Relaxed structures from a DFT study of CH3OH adsorbed on Ir(100)

They can include metastable forms and reference structures, such as a clean host or a free molecule. Learned potentials proposed many of the starting structures, and made any amorphous part.

A slab (CH4Ir80O), relaxed in rev-vdW-DF2 with the first 48 atoms held:
86
Lattice="10.9144 0 0 0 10.9144 0 0 0 25" pbc="T T F"
Ir 0 0 6
Ir 2.729 0 6
Ir 5.457 0 6
Ir 8.186 0 6
Ir 0 2.729 6
Ir 2.729 2.729 6
Ir 5.457 2.729 6
Ir 8.186 2.729 6
Ir 0 5.457 6
Ir 2.729 5.457 6
Ir 5.457 5.457 6
Ir 8.186 5.457 6
Ir 0 8.186 6
Ir 2.729 8.186 6
Ir 5.457 8.186 6
Ir 8.186 8.186 6
Ir 1.364 1.364 7.929
Ir 4.093 1.364 7.929
Ir 6.822 1.364 7.929
Ir 9.55 1.364 7.929
Ir 1.364 4.093 7.929
Ir 4.093 4.093 7.929
Ir 6.822 4.093 7.929
Ir 9.55 4.093 7.929
Ir 1.364 6.822 7.929
Ir 4.093 6.822 7.929
Ir 6.822 6.822 7.929
Ir 9.55 6.822 7.929
Ir 1.364 9.55 7.929
Ir 4.093 9.55 7.929
Ir 6.822 9.55 7.929
Ir 9.55 9.55 7.929
Ir 0 0 9.859
Ir 2.729 0 9.859
Ir 5.457 0 9.859
Ir 8.186 0 9.859
Ir 0 2.729 9.859
Ir 2.729 2.729 9.859
Ir 5.457 2.729 9.859
Ir 8.186 2.729 9.859
Ir 0 5.457 9.859
Ir 2.729 5.457 9.859
Ir 5.457 5.457 9.859
Ir 8.186 5.457 9.859
Ir 0 8.186 9.859
Ir 2.729 8.186 9.859
Ir 5.457 8.186 9.859
Ir 8.186 8.186 9.859
Ir 1.362 1.363 11.82
Ir 4.089 1.363 11.816
Ir 6.826 1.363 11.815
Ir 9.552 1.363 11.82
Ir 1.365 4.09 11.817
Ir 4.097 4.097 11.829
Ir 6.813 4.099 11.832
Ir 9.549 4.089 11.816
Ir 1.367 6.824 11.816
Ir 4.102 6.811 11.834
Ir 6.812 6.813 11.832
Ir 9.549 6.825 11.814
Ir 4.09 9.548 11.817
Ir 6.824 9.548 11.817
Ir 1.363 9.552 11.819
Ir 9.552 9.553 11.819
Ir 0 -0.001 13.64
Ir 2.728 -0.001 13.641
Ir 5.457 0 13.635
Ir 8.186 0 13.641
Ir 0 2.729 13.642
Ir 2.731 2.729 13.643
Ir 5.457 2.711 13.63
Ir 8.183 2.73 13.642
Ir 2.706 5.458 13.635
Ir 8.208 5.458 13.634
Ir 10.913 5.457 13.634
Ir 0 8.185 13.64
Ir 2.729 8.186 13.641
Ir 5.458 8.205 13.638
Ir 8.186 8.186 13.64
Ir 5.461 5.469 13.716
O 5.352 5.258 15.925
H 5.341 4.281 16.023
H 7.388 5.438 16.453
H 6.364 6.907 16.6
C 6.402 5.824 16.757
H 6.183 5.575 17.805

A slab (CH4Ir80O), relaxed in rev-vdW-DF2 with the first 48 atoms held:
86
Lattice="10.9144 0 0 0 10.9144 0 0 0 25" pbc="T T F"
Ir 0 0 6
Ir 2.729 0 6
Ir 5.457 0 6
Ir 8.186 0 6
Ir 0 2.729 6
Ir 2.729 2.729 6
Ir 5.457 2.729 6
Ir 8.186 2.729 6
Ir 0 5.457 6
Ir 2.729 5.457 6
Ir 5.457 5.457 6
Ir 8.186 5.457 6
Ir 0 8.186 6
Ir 2.729 8.186 6
Ir 5.457 8.186 6
Ir 8.186 8.186 6
Ir 1.364 1.364 7.929
Ir 4.093 1.364 7.929
Ir 6.822 1.364 7.929
Ir 9.55 1.364 7.929
Ir 1.364 4.093 7.929
Ir 4.093 4.093 7.929
Ir 6.822 4.093 7.929
Ir 9.55 4.093 7.929
Ir 1.364 6.822 7.929
Ir 4.093 6.822 7.929
Ir 6.822 6.822 7.929
Ir 9.55 6.822 7.929
Ir 1.364 9.55 7.929
Ir 4.093 9.55 7.929
Ir 6.822 9.55 7.929
Ir 9.55 9.55 7.929
Ir 0 0 9.859
Ir 2.729 0 9.859
Ir 5.457 0 9.859
Ir 8.186 0 9.859
Ir 0 2.729 9.859
Ir 2.729 2.729 9.859
Ir 5.457 2.729 9.859
Ir 8.186 2.729 9.859
Ir 0 5.457 9.859
Ir 2.729 5.457 9.859
Ir 5.457 5.457 9.859
Ir 8.186 5.457 9.859
Ir 0 8.186 9.859
Ir 2.729 8.186 9.859
Ir 5.457 8.186 9.859
Ir 8.186 8.186 9.859
Ir 1.365 1.368 11.816
Ir 4.095 1.367 11.817
Ir 6.832 1.355 11.834
Ir 9.546 1.361 11.829
Ir 1.366 4.096 11.82
Ir 4.091 4.094 11.819
Ir 6.819 4.091 11.816
Ir 9.553 4.092 11.817
Ir 1.366 6.819 11.82
Ir 4.09 6.82 11.819
Ir 6.818 6.823 11.814
Ir 9.554 6.823 11.816
Ir 1.365 9.546 11.815
Ir 4.095 9.548 11.817
Ir 6.83 9.559 11.832
Ir 9.544 9.558 11.832
Ir 0.018 0 13.63
Ir 2.729 0 13.635
Ir 5.438 -0.001 13.638
Ir -0.001 2.726 13.643
Ir 2.729 2.729 13.641
Ir 5.457 2.729 13.641
Ir 8.185 2.751 13.635
Ir 0 5.458 13.642
Ir 2.729 5.457 13.64
Ir 5.457 5.457 13.64
Ir 8.186 5.459 13.634
Ir 2.729 8.185 13.641
Ir 5.457 8.185 13.64
Ir 8.185 8.163 13.634
Ir 10.913 8.189 13.642
Ir 8.174 10.91 13.716
O 8.388 0.105 15.924
H 9.364 0.133 16.021
H 8.246 8.98 16.448
H 6.758 9.976 16.599
C 7.842 9.958 16.755
H 8.088 10.178 17.803

A slab (CH4Ir80O), relaxed in rev-vdW-DF2 with the first 48 atoms held:
86
Lattice="10.9144 0 0 0 10.9144 0 0 0 25" pbc="T T F"
Ir 0 0 6
Ir 2.729 0 6
Ir 5.457 0 6
Ir 8.186 0 6
Ir 0 2.729 6
Ir 2.729 2.729 6
Ir 5.457 2.729 6
Ir 8.186 2.729 6
Ir 0 5.457 6
Ir 2.729 5.457 6
Ir 5.457 5.457 6
Ir 8.186 5.457 6
Ir 0 8.186 6
Ir 2.729 8.186 6
Ir 5.457 8.186 6
Ir 8.186 8.186 6
Ir 1.364 1.364 7.929
Ir 4.093 1.364 7.929
Ir 6.822 1.364 7.929
Ir 9.55 1.364 7.929
Ir 1.364 4.093 7.929
Ir 4.093 4.093 7.929
Ir 6.822 4.093 7.929
Ir 9.55 4.093 7.929
Ir 1.364 6.822 7.929
Ir 4.093 6.822 7.929
Ir 6.822 6.822 7.929
Ir 9.55 6.822 7.929
Ir 1.364 9.55 7.929
Ir 4.093 9.55 7.929
Ir 6.822 9.55 7.929
Ir 9.55 9.55 7.929
Ir 0 0 9.859
Ir 2.729 0 9.859
Ir 5.457 0 9.859
Ir 8.186 0 9.859
Ir 0 2.729 9.859
Ir 2.729 2.729 9.859
Ir 5.457 2.729 9.859
Ir 8.186 2.729 9.859
Ir 0 5.457 9.859
Ir 2.729 5.457 9.859
Ir 5.457 5.457 9.859
Ir 8.186 5.457 9.859
Ir 0 8.186 9.859
Ir 2.729 8.186 9.859
Ir 5.457 8.186 9.859
Ir 8.186 8.186 9.859
Ir 1.363 1.361 11.816
Ir 4.094 1.361 11.817
Ir 6.825 1.368 11.829
Ir 9.542 1.371 11.832
Ir 1.363 4.096 11.814
Ir 4.095 4.096 11.816
Ir 6.831 4.083 11.834
Ir 9.541 4.084 11.832
Ir 1.366 6.824 11.819
Ir 4.092 6.824 11.819
Ir 6.819 6.819 11.817
Ir 9.552 6.819 11.817
Ir 1.367 9.549 11.82
Ir 4.09 9.548 11.82
Ir 6.817 9.549 11.816
Ir 9.555 9.549 11.815
Ir 2.728 0 13.642
Ir 5.46 0.001 13.643
Ir 10.911 0.001 13.642
Ir 0.022 2.729 13.634
Ir 2.727 2.729 13.634
Ir 5.434 2.729 13.635
Ir 0.001 5.457 13.64
Ir 2.728 5.457 13.64
Ir 5.457 5.457 13.641
Ir 8.187 5.477 13.638
Ir 0 8.186 13.641
Ir 2.728 8.185 13.64
Ir 5.457 8.185 13.641
Ir 8.186 8.185 13.635
Ir 8.185 10.896 13.63
Ir 8.191 2.741 13.715
O 8.063 2.518 15.922
H 8.001 1.542 16.011
H 10.107 2.592 16.446
H 9.154 4.105 16.62
C 9.141 3.02 16.76
H 8.913 2.765 17.804

A slab (CH4Ir80O), relaxed in rev-vdW-DF2 with the first 48 atoms held:
86
Lattice="10.9144 0 0 0 10.9144 0 0 0 25" pbc="T T F"
Ir 0 0 6
Ir 2.729 0 6
Ir 5.457 0 6
Ir 8.186 0 6
Ir 0 2.729 6
Ir 2.729 2.729 6
Ir 5.457 2.729 6
Ir 8.186 2.729 6
Ir 0 5.457 6
Ir 2.729 5.457 6
Ir 5.457 5.457 6
Ir 8.186 5.457 6
Ir 0 8.186 6
Ir 2.729 8.186 6
Ir 5.457 8.186 6
Ir 8.186 8.186 6
Ir 1.364 1.364 7.929
Ir 4.093 1.364 7.929
Ir 6.822 1.364 7.929
Ir 9.55 1.364 7.929
Ir 1.364 4.093 7.929
Ir 4.093 4.093 7.929
Ir 6.822 4.093 7.929
Ir 9.55 4.093 7.929
Ir 1.364 6.822 7.929
Ir 4.093 6.822 7.929
Ir 6.822 6.822 7.929
Ir 9.55 6.822 7.929
Ir 1.364 9.55 7.929
Ir 4.093 9.55 7.929
Ir 6.822 9.55 7.929
Ir 9.55 9.55 7.929
Ir 0 0 9.859
Ir 2.729 0 9.859
Ir 5.457 0 9.859
Ir 8.186 0 9.859
Ir 0 2.729 9.859
Ir 2.729 2.729 9.859
Ir 5.457 2.729 9.859
Ir 8.186 2.729 9.859
Ir 0 5.457 9.859
Ir 2.729 5.457 9.859
Ir 5.457 5.457 9.859
Ir 8.186 5.457 9.859
Ir 0 8.186 9.859
Ir 2.729 8.186 9.859
Ir 5.457 8.186 9.859
Ir 8.186 8.186 9.859
Ir 1.363 1.366 11.819
Ir 4.09 1.362 11.817
Ir 6.824 1.362 11.817
Ir 9.552 1.367 11.819
Ir 1.362 4.091 11.82
Ir 4.089 4.092 11.816
Ir 6.826 4.092 11.815
Ir 9.552 4.091 11.82
Ir 1.365 6.819 11.817
Ir 4.096 6.825 11.829
Ir 6.813 6.828 11.832
Ir 9.549 6.818 11.816
Ir 4.102 9.54 11.834
Ir 6.812 9.541 11.832
Ir 1.367 9.553 11.816
Ir 9.549 9.554 11.814
Ir 0 0 13.64
Ir 2.729 0 13.641
Ir 5.458 0.019 13.638
Ir 8.186 0.001 13.64
Ir 0 2.728 13.64
Ir 2.728 2.728 13.641
Ir 5.457 2.729 13.635
Ir 8.186 2.729 13.641
Ir 5.457 5.439 13.63
Ir -0.001 5.457 13.642
Ir 2.731 5.458 13.643
Ir 8.183 5.459 13.642
Ir 2.706 8.187 13.635
Ir 8.208 8.186 13.634
Ir 10.913 8.186 13.634
Ir 5.461 8.198 13.716
O 5.356 7.985 15.925
H 5.347 7.008 16.023
H 7.393 8.166 16.448
H 6.37 9.635 16.597
C 6.408 8.552 16.755
H 6.192 8.304 17.804
